Computed values

Formula	Symmetry	Case	Method	Remark	Energy of the highest transition state relative to the substitutional impurity [eV]
Nb	Im-3m	Cr_i migration	RPBE on r2SCAN geometries	the same calculation in r2SCAN missed its lab check	2.62
W	Pm-3n	Li_i migration	RPBE on r2SCAN geometries	the same calculation in r2SCAN missed its lab check	3.57
Ta	Im-3m	Fe migration by the interstitial mechanism	PBEsol on r2SCAN geometries	the same calculation in r2SCAN missed its lab check	2.85